DFT results

## copper zinc gallium sulfide CuZnGaS3 (space group C222)
r²SCAN results
remark: the crystal is unstable
energy liberated on incorporation of O2: 4.15 eV per molecule

## Rb2ZnSb2Te5 (space group C2/m)
HSEsol results
energy liberated on incorporation of O2: 4.21 eV per molecule

## chalcopyrite copper thiogallate (space group I-42d)
r²SCAN results
energy liberated on incorporation of O2: 4.04 eV per molecule
first-step O2 uptake by mass: 6.1 %

## molybdenum tetrasulfide (space group P1)
r2SCAN+rVV10 results
remark: the crystal is unstable
energy liberated on incorporation of O2: 3.74 eV per molecule

## 3R-gallium monoselenide
r2SCAN+rVV10 results
energy liberated on incorporation of O2: 6.38 eV per molecule
first-step O2 uptake by mass: 5.4 %

## wurtz-kesterite CZGeS
r²SCAN results
energy liberated on incorporation of O2: 5.03 eV per molecule
first-step O2 uptake by mass: 1.6 %

## lithium magnesium arsenide Li2MgAs2 (space group P6_3mc)
r2SCAN+rVV10 results
remark: the crystal is unstable
energy liberated on incorporation of O2: 10.67 eV per molecule

## 2H-WS2 (space group P63/mmc)
r2SCAN+rVV10 results
energy liberated on incorporation of O2: 4.39 eV per molecule
first-step O2 uptake by mass: 19.4 %

## CuAsTe (space group Pnma)
HSE06 results
energy liberated on incorporation of O2: 4.02 eV per molecule
first-step O2 uptake by mass: 7.3 %

## Ba2Sb2Te5 (space group P212121)
HSEsol results
remark: the crystal is unstable
energy liberated on incorporation of O2: 4.96 eV per molecule

## ruthenium monophosphide (space group Pnma)
r2SCAN+rVV10 results
energy liberated on incorporation of O2: 5.19 eV per molecule
first-step O2 uptake by mass: 10.1 %

## defect chalcopyrite mercury gallium sulfide
r²SCAN results
energy liberated on incorporation of O2: 4.07 eV per molecule
first-step O2 uptake by mass: 10.2 %

## barium palladium sulfide BaPd2S4 (space group P2_1/m)
r²SCAN results
energy liberated on incorporation of O2: 4.81 eV per molecule
first-step O2 uptake by mass: 13.4 %

## TlGaSe2 (space group Cc)
r2SCAN+rVV10 results
energy liberated on incorporation of O2: 4.55 eV per molecule
first-step O2 uptake by mass: 5.6 %

## defect chalcopyrite cadmium selenogallate
r2SCAN+rVV10 results
energy liberated on incorporation of O2: 4.70 eV per molecule
first-step O2 uptake by mass: 8.5 %

## lithium yttrium vanadium oxide LiYVO4 (space group Cmcm), species: O2
r²SCAN results
energy liberated on incorporation of O2: 6.40 eV per molecule
first-step O2 uptake by mass: 3.8 %